Computed values

| Formula | Space group | Case | Theory | Remark | Result |
|---|---|---|---|---|---|
| Cs2InF5 | P4/mmm, tetragonal | under biaxial strain of +0.75% in the (001) plane | r2SCAN meta-GGA | - | V/N 24 Å³ per atom |
| Mn6S3SeTe2 | Cm, monoclinic | - | DFT-LDA | doubtful: it includes the strain energy of another functional's geometry | formation energy per atom 0.1 eV/atom |